Computed values

Formula  Case  Functional  Length of lattice vector a [Å]  b lattice parameter [Å]  Mean nearest-neighbour distance [Å]  Thickness t measured between outermost atomic centres [Å]
Ni2YGe  slab cut parallel to the (10-10) plane, ~10 Å thick, indexed on the ordered crystal's axes  PBEsol  4.046  8.914  2.449  8.913